at 0 K, r2SCAN+rVV10 gives stannite Cu2CdSiTe4 in I-42m a maximum r$_{ij}$^S of 7.41 pm/V, a highest clamped EO figure of merit n³r of 262.1 pm/V and a clamped n³r/ε in the optimal direction (ε parallel to the applied field) of 20.89 pm/V.